{"formula": "monoclinic HfO2", "sg": "P2_1/c, no. 14", "case": "F_O defect, lowest-energy configuration for each charge state", "xc": "DFT-HSE06", "remark": "the supercell may bias an open shell's anisotropy; not checked against measurements", "defect level E(+1/0) − Ev, hydrostatic strain with ΔV/V₀ = -1.5% [eV]": 5.571, "defect level E(+1/0) − Ev, hydrostatic strain with ΔV/V₀ = +1.5% [eV]": 5.495, "Fermi level above EV at which the stable charge state changes between +1 and 0, with -2% biaxial strain in the (001) plane [eV]": 5.620, "Fermi level above EV at which the stable charge state changes between +1 and 0, with +2% biaxial strain in the (001) plane [eV]": 5.445, "CTL (+1/0) referenced to the valence band edge at -1% strain, uniaxial loading along [100] [eV]": 5.583, "CTL (+1/0) referenced to the valence band edge at +1% strain, uniaxial loading along [100] [eV]": 5.465}